Calculated properties

| Formula | System | Functional | Remark | Result |
|---|---|---|---|---|
| AbA CaC AbA CaC AbA stacking polytype of 5-layer WSe₂ | atomic planes listed from the bottom, A/B/C for anions and a/b/c for cations | rev-vdW-DF2 with spin-orbit coupling | not checked against measurements | energy of the valence band top at the Gamma point measured from the vacuum level above -5.058 eV; proportion of the valence-band-edge state localised in layer 1 from the bottom 5 %; proportion of the valence-band-edge state localised in layer 2 from the bottom 25 %; proportion of the valence-band-edge state localised in layer 3 from the bottom 40 %; proportion of the valence-band-edge state localised in layer 4 from the bottom 25 %; proportion of the valence-band-edge state localised in layer 5 from the bottom 5 % |
| 3-monolayer MoS₂ film with AbA–BcB–CaC stacking order | atomic planes listed from the bottom, A/B/C for anions and a/b/c for cations | rev-vdW-DF2 | not checked against measurements | E_VBM − E_vac (top side) -5.646 eV; conduction band edge with respect to the vacuum level above the slab -4.583 eV |
| AbA BcB CaC AbA BcB CaC AbA polytype of 7-layer WS₂ | atomic planes listed from the bottom, A/B/C for anions and a/b/c for cations | r2SCAN+rVV10 | not checked against measurements | energy of the valence band top at the Gamma point measured from the vacuum level above -5.407 eV; proportion of the valence-band-edge state localised in layer 1 from the bottom 0.00 %; proportion of the valence-band-edge state localised in layer 2 from the bottom 0.00 %; proportion of the valence-band-edge state localised in layer 3 from the bottom 2 %; proportion of the valence-band-edge state localised in layer 4 from the bottom 12 %; proportion of the valence-band-edge state localised in layer 5 from the bottom 31 % |
| 3-layer stack of BN in Ab Bc Ab stacking | atomic planes listed from the bottom, A/B/C for anions and a/b/c for cations | HSE06 on r2SCAN+rVV10 geometries | not checked against measurements | E_VBM(K) − E_vac (top side) -6.616 eV; proportion of the valence-band-edge state localised in layer 1 from the bottom 50 %; proportion of the valence-band-edge state localised in layer 2 from the bottom 0.00 %; proportion of the valence-band-edge state localised in layer 3 from the bottom 50 %; CBM at M vs. vacuum (top surface) -0.904 eV; proportion of the conduction-band-edge state localised in layer 1 from the bottom 18 % |
| bilayer α-In₂Se₃ with AcBbA BcCaB stacking (tetrahedral sides facing each other) | in-plane lattice strained +2% along both axes, site letters run upward, cations lowercase and anions uppercase | rev-vdW-DF2 with spin-orbit coupling | not checked against measurements; a layer's own planes slip at some shifts, so it may keep its form only by symmetry | valence band edge relative to the vacuum level above the top surface (at 0.36 of the distance from Γ to M) -6.548 eV; proportion of the valence-band-edge state localised in layer 1 from the bottom 49 %; proportion of the valence-band-edge state localised in layer 2 from the bottom 51 %; Γ-point CB edge position vs. top vacuum level -6.132 eV; proportion of the conduction-band-edge state localised in layer 1 from the bottom 47 %; proportion of the conduction-band-edge state localised in layer 2 from the bottom 53 % |